DFT (r2SCAN) gives an extra O atom in amorphous Ru70Ta30 (in one cell, at the most stable site, with nearby atoms Ta 2.06, Ta 2.07, Ta 2.13, Ru 2.14, Ru 2.23 Å away) (remark: a learned potential made the glass) a frequency of the lowest of three localized O vibrations with the host held fixed of 326 1/cm, a middle of the three O normal-mode frequencies in a rigid host of 475 1/cm and an oxygen vibrational wavenumber in the fixed host (highest of three modes) of 505 1/cm. LAK with a full core hole on r²SCAN geometries gives an O atom (of a hydroxyl; neighbours In at 2.21 Å (which has 6 O), In at 2.21 Å (5 O), In at 2.21 Å (6 O); H at 0.999 Å; 1.0 Å from the defect) at interstitial H (charge +1; as a hydroxyl; nearest metals Ga at 2.4 Å, In at 2.6 Å, In at 2.6 Å, Zn at 2.7 Å and In at 2.8 Å) in amorphous indium gallium zinc oxide with an atomic ratio of In:Ga:Zn = 3:1:2 (1 eV line broadening, absolute energy scale set by the measured peak of ZnO) (remark: such values missed their lab check; a learned potential made the glass) an O K-edge absorption onset at a cross section of 0.25 Mb of 533.36 eV, a centre of gravity of the oxygen K-edge X-ray absorption spectrum over 528–548 eV of 539.54 eV, a X-ray absorption peak energy Ep (O K edge, 1st of 2 peaks) of 535.4 eV and an O K-edge absorption peak energy (2nd of 2 peaks) of 539.5 eV.